DFT results

- CaAgZn4 in F-43m, no. 216, strontium incorporated on the calcium sublattice, site fraction 1/4: r2SCAN a 7.475 Å, average distance from the impurity site to the 16 nearest atoms 3.220 Å, relative change in volume per atom 2.220 %
- YCu2O4 in C2/c, Ag substituting for Cu, 1 in 8: r2SCAN a 8.125 Å, b 9.629 Å, c 5.686 Å, average distance from the impurity site to the 4 nearest atoms 1.998 Å, relative change in volume per atom 1.984 %
- BaSrRu2O6 in I-42m: r2SCAN a 5.602 Å, c 8.007 Å, crystallographic density Dx 6.912 g/cm^3, average nearest-neighbour interatomic distance 2.130 Å, minimum interatomic distance 1.995 Å
- Ca2VN3 in Cmc21, no. 36, tantalum incorporated on the vanadium sublattice, site fraction 1/6: HSE06 a 11.02 Å, b 6.431 Å, c 5.146 Å, average distance from the impurity site to the 4 nearest atoms 1.932 Å, relative change in volume per atom 1.446 %